First-principles data

| crystal | space group | functional | remark | formation energy per atom [eV atom⁻¹] |
|---|---|---|---|---|
| Sc2Ge | P4/nmm | r2SCAN+rVV10 | - | -0.80 |
| LaAuAlGa5 | P4mm | WC | doubtful: it includes the strain energy of another functional's geometry | -0.40 |